Calculated properties

B3LYP-D4/C-PCM with 12 explicit outer waters gives [Zn(HO₂)(OH)(H₂O)₃] in water (trigonal bipyramidal, singlet, ligand bound by 1 O, protonated at O; ligand, in any protonation state: peroxide) a mean bond length from Zn to the ligand's O of 2.004 Å, a mean bond length from Zn to hydroxide of 1.968 Å, a mean bond length from Zn to water of 2.153 Å, a number of hydrogen bonds donated to the outer waters of 5 and a number of hydrogen bonds accepted from the outer waters of 5.